gaseous MoCp2(OH)2 (name: bis(cyclopentadienyl)dihydroxomolybdenum) was studied in binary-encounter-Bethe (BEB) theory on Hartree-Fock orbitals with an ωB97M-V threshold (remark: not checked against measurements; Hartree-Fock's electronic state may differ from DFT's), where its Maxwellian-averaged ionization rate coefficient at an electron temperature of 2 eV equals 1.6e-15 m³/s, its Maxwellian-averaged ionization rate coefficient at an electron temperature of 3 eV equals 8.9e-15 m³/s, its Maxwellian-averaged ionization rate coefficient at an electron temperature of 5 eV equals 4.6e-14 m³/s and its Maxwellian-averaged ionization rate coefficient at an electron temperature of 10 eV equals 2.1e-13 m³/s.